Computed values

NaClF6 (space group R-3); PET-MAD-S 1.6+D3(BJ) (machine-learned potential); K_0: 26 GPa